At the DFT (LDA) level, monoclinic Mg₂Bi₂O₇ (C2/m, #12) (remark: doubtful: it includes the strain energy of another functional's geometry) shows a ΔHf of -1.40 eV/atom.
At the DFT-PBE level, trigonal LaGe₂SbTe₅ (P3m1, #156) (remark: doubtful: it includes the strain energy of another functional's geometry) shows a ΔHf of -0.46 eV/atom.
According to PW91, tetragonal CsAgO (I4/mmm, #139) (started as I4/mmm) (remark: doubtful: it includes the strain energy of another functional's geometry) has a ΔHf of -0.85 eV/atom.
At the DFT (LDA) level, rhombohedral HfSSe (R3m, #160) (remark: doubtful: it includes the strain energy of another functional's geometry) shows a ΔHf of -1.32 eV/atom.
At the DFT-PBE level, TaW4 (Fmmm) shows a ΔHf of -0.04 eV/atom.
According to RPBE, trigonal CSi₅ (P3m1, #156) has a ΔHf of 0.27 eV/atom.
At the r2SCAN+rVV10 level, Fe5Co3 (Im-3m) (remark: doubtful: it includes the strain energy of another functional's geometry) shows a ΔHf of -0.18 eV/atom.
According to DFT-PBE, SnGe2SiO8 (Pmmm) has a ΔHf of -1.78 eV/atom.
At the DFT-r2SCAN level, rhombohedral TiMoC₂ (R-3m, #166) (remark: doubtful: it includes the strain energy of another functional's geometry) shows a ΔHf of -0.58 eV/atom.
According to PET-OMAD-S (machine-learned potential), trigonal AuCuSn₂ (P-3m1, #164) has a ΔHf of -0.15 eV/atom.
At the PET-OMat-S (machine-learned potential) level, CuPt-ordered GaP₀.₅As₀.₅ shows a ΔHf of -0.37 eV/atom.
At the DFT-r2SCAN level, orthorhombic Ca₂TiSnO₆ (Pmm2, #25) (remark: doubtful: it includes the strain energy of another functional's geometry) shows a ΔHf of -2.90 eV/atom.
At the PW91 level, cubic Ti₃Ni₅ (Im-3m, #229) (remark: doubtful: it includes the strain energy of another functional's geometry) shows a ΔHf of -0.30 eV/atom.
At the PBE+D3(BJ) level, VSnSe4 (P-3m1) shows a ΔHf of -0.45 eV/atom.
According to PW91, full-Heusler AlTaFe₂ (Fm-3m, #225) (remark: doubtful: it includes the strain energy of another functional's geometry) has a ΔHf of -0.45 eV/atom.
At the PBE+U level, rhombohedral Ag₄FeCo₃O₈ (R-3m, #166) shows a ΔHf of -0.94 eV/atom.
According to DFT-PBE, monoclinic Pt₅Ni₃Ge₂Si₆ (Pm, #6) has a ΔHf of -0.55 eV/atom.
According to DFT-PBEsol, HfCrC (Pnma) has a ΔHf of -0.33 eV/atom.
At the DFT (LDA) level, hexagonal HgSiN₂ (P-6m2, #187) shows a ΔHf of 0.60 eV/atom.
According to DFT-PBE, orthorhombic Sb₂TiAlO₆ (Pmm2, #25) has a ΔHf of -1.99 eV/atom.
At the DFT-PBEsol level, NbTaSi2 (Pmm2) shows a ΔHf of -0.39 eV/atom.
At the SevenNet-l3i5 (machine-learned potential) level, orthorhombic ordered Sr₃Si₀.₅Ge₀.₅O (Imm2, #44) shows a ΔHf of -1.37 eV/atom.
At the RPBE level, rhombohedral ordered NaCl₀.₅I₀.₅ (R-3m, #166) shows a ΔHf of -1.52 eV/atom.
According to DFT-r2SCAN, BiTaO4 (Cmmm) has a ΔHf of -2.27 eV/atom.
At the DFT (LDA) level, trigonal GaGe₂SbSe₅ (P3m1, #156) (remark: doubtful: it includes the strain energy of another functional's geometry) shows a ΔHf of -0.28 eV/atom.
According to LAK, Al6N5Sb (Cm) (remark: doubtful: it includes the strain energy of another functional's geometry) has a ΔHf of -0.87 eV/atom.
At the DFT (LDA) level, tetragonal ordered Sn₀.₅Ge₀.₅O (I4mm, #107) (remark: doubtful: it includes the strain energy of another functional's geometry) shows a ΔHf of -1.43 eV/atom.
At the LAK level, hexagonal Ti₃Pb (P6₃/mmc, #194) (remark: doubtful: it includes the strain energy of another functional's geometry) shows a ΔHf of 0.07 eV/atom.
According to PET-OMat-S (machine-learned potential), tetragonal CaCd₂ (I4/mmm, #139) (remark: doubtful: it relaxed to a cell whose proportions differ from the given one's by over 8%) has a ΔHf of -0.29 eV/atom.
According to PBE+D3(BJ), trigonal ordered In₀.₅Ga₀.₅P (P3m1, #156) has a ΔHf of -0.28 eV/atom.
At the rev-vdW-DF2 level, hexagonal TaMoSe₂Te₂ (P-6m2, #187) shows a ΔHf of -0.43 eV/atom.
According to rVV10, trigonal NbSn₂S₆ (P-3m1, #164) has a ΔHf of -0.68 eV/atom.